DFT results

In4Ga3N7 [Cm], As substituting for N (site 6 of 7), 1 in 21; mBEEF (remark: doubtful: it includes the strain energy of another functional's geometry); substitution energy 1.85 eV
orthorhombic BaPd₂P₂ [Cmme], substitutional Pt on the Pd site (Pt_{Pd}) (4-fold site), 1 in 12; DFT-r2SCAN (remark: doubtful: the cells may differ in a second way, such as a distortion that only some of them made, so their differences needn't come from the stated change); substitution energy -0.27 eV
InGa2AlP4 [I-4], Cd substituting for Al, 1 in 4; DFT-HSE06 (remark: doubtful: it includes the strain energy of another functional's geometry); substitution energy 2.37 eV
silver tetracyanoborate [P-43m, cubic], Zn dopant on a B site, 1 out of 4; DFT-PBEsol; substitution energy 3.33 eV
β-GaSe [P63/mmc], Au substituting for Ga, 1 in 16; DFT (LDA) (remark: doubtful: it includes the strain energy of another functional's geometry); substitution energy 1.89 eV
monoclinic Y₅ScSb₆ [C2/m], substitutional Te on the Sb site (Te_{Sb}) (site 2 of 2), 1 in 18; r²SCAN+SOC (remark: doubtful: it includes the strain energy of another functional's geometry); substitution energy -0.75 eV
tetragonal MgRu₂Ge₂ [I4/mmm], substitutional Os on the Ru site (Os_{Ru}), 1 in 10; WC (remark: doubtful: it includes the strain energy of another functional's geometry); substitution energy 0.79 eV
H6PNO4 [I-42d], Ge substituting for P, 1 in 4; PBEsol+D3(BJ) (remark: doubtful: it includes the strain energy of another functional's geometry); substitution energy 5.04 eV